Simulation summary

InGaZnO₄ (IGZO) (space group #10), V_Ga-Sn_Ga, Ga and Zn ordered in rows, charge -2, atom: Zn with 5 O at 1.97 to 2.08 Å, 3.1 Å from the defect by PBEsol ΔSCF on r2SCAN geometries (remark: such values missed their lab check, which had only other elements) -> Zn 2p XPS chemical shift relative to the defect-free host -1.01 eV